{"formula": "GeSeS", "sg": "No. 14", "xc": "r2SCANh", "total magnetic moment per atom [μB/atom]": 0.0}
{"formula": "BaCa2Y6O12", "sg": "No. 174", "xc": "Boltzmann equation in r2SCAN", "wave-like tunneling fraction of the lattice thermal conductivity at 300 K from the Boltzmann transport equation with r2SCAN [%]": 16.63, "r2SCAN Boltzmann-transport lattice thermal conductivity anisotropy (highest/lowest direction) at 300 K": 2.41, "smallest eigenvalue of the κ_L tensor at 300 K (r2SCAN-BTE) [W/(m K)]": 2.29, "⟨Γ/ω⟩ (phonon BTE, r2SCAN, 300 K) [%]": 3.22, "average lattice thermal conductivity at 300 K (r2SCAN) [W/(m K)]": 3.37}